Calculated properties

DFT (PBEsol) run on Au2AgZn (P4/mmm) finished: Debye temperature Θ_D from the average sound velocity = 174.3 K
DFT (PBEsol) run on ScIr2AuB2 (Cmmm) finished: Debye temperature Θ_D from the average sound velocity = 383.4 K
HSE06 hybrid DFT run on rhombohedral Cr-Al-Ga compound CrAl₃Ga (No. 166) finished: Debye temperature Θ_D from the average sound velocity = 558.6 K
DFT (PBEsol) run on rhombohedral yttrium scandium gallium nitride (Y₃Sc₂Ga₂N₇) (No. 166) finished: Debye temperature Θ_D from the average sound velocity = 547.3 K
DFT (PBEsol) run on Ag2TlPBr6 (R-3) finished: Debye temperature Θ_D from the average sound velocity = 126.3 K
r2SCAN+D3(BJ) run on CsTaOBrF3 (P1) finished: Debye temperature Θ_D from the average sound velocity = 138.3 K
DFT (PBEsol) run on Ba2LuWO6 (C2/m) finished: Debye temperature Θ_D from the average sound velocity = 435.5 K
DFT (PBEsol) run on rhombohedral MgPO₃ (No. 148) finished: Debye temperature Θ_D from the average sound velocity = 780.0 K
optPBE-vdW run on tetragonal SrLa₂Te₂F₄ (No. 139) finished: Debye temperature Θ_D from the average sound velocity = 291.7 K
r2SCAN meta-GGA run on trigonal calcium tantalum oxide (CaTa₂O₆) (No. 162) finished: Debye temperature Θ_D from the average sound velocity = 399.0 K
r2SCAN meta-GGA run on tetragonal ordered In₀.₂₅Ga₀.₇₅P₀.₅Sb₀.₅ (No. 115) finished: Debye temperature Θ_D from the average sound velocity = 303.2 K
HSE06 hybrid DFT run on CuPtAg4 (C2/m) finished: Debye temperature Θ_D from the average sound velocity = 229.9 K
DFT (PBEsol) run on GaVO4 (C2/m) finished: Debye temperature Θ_D from the average sound velocity = 547.7 K
HSE06 hybrid DFT run on orthorhombic palladium silicide (Pd₄Si) (No. 65) finished: Debye temperature Θ_D from the average sound velocity = 316.8 K
DFT (PBEsol) run on orthorhombic Ga₂Al₂N₃As (No. 35) finished: Debye temperature Θ_D from the average sound velocity = 547.0 K
DFT (PBEsol) run on rhombohedral LuInB₂O₆ (No. 148) finished: Debye temperature Θ_D from the average sound velocity = 500.6 K